DFT results

r2SCAN + Boltzmann transport with a constant mean free path run on Hg3Tl (Pm-3m), r2SCAN structure (remark: this method missed its lab check) finished: apparent Hall density at T = 295 K based on the magnitude of the average R_H = 1.01 ×10²² cm⁻³, Hall mobility per nm of mean free path at 295 K = 4.32 cm2/V·s
r2SCAN+SOC + Boltzmann transport with a constant mean free path run on CrB-type ZrAl (Cmcm), r2SCAN structure, axes a < c < b (remark: the same calculation in r2SCAN missed its lab check; so anisotropic that a polycrystal's value can lie far from the mean) finished: apparent Hall density at T = 295 K based on the magnitude of the average R_H = 1.26 ×10²² cm⁻³, Hall mobility per nm of mean free path at 295 K = 3.78 cm2/V·s
LAK + Boltzmann transport with a constant mean free path run on Sr2Cu6P5 (I4/mmm), r2SCAN structure (remark: the same calculation in r2SCAN missed its lab check) finished: apparent Hall density at T = 295 K based on the magnitude of the average R_H = 0.417 ×10²² cm⁻³, Hall mobility per nm of mean free path at 295 K = 4.44 cm2/V·s
r2SCAN + Boltzmann transport with a constant mean free path run on L12 LuPt3 (Pm-3m), r2SCAN structure (remark: this method missed its lab check) finished: apparent Hall density at T = 295 K based on the magnitude of the average R_H = 1.89 ×10²² cm⁻³, Hall mobility per nm of mean free path at 295 K = 3.17 cm2/V·s